Simulation summary

Compound; Symmetry; Functional; Longest distance from Au to its first shell of neighbours [Å]
InAuNiPd; Pmmm; r²SCAN; 2.867